When RbCdYBr5Cl [P1] (-1% uniaxial strain along [001]) is calculated with DFT-r2SCAN (remark: without LO-TO splitting), the highest zone-center phonon frequency is 248 cm⁻¹.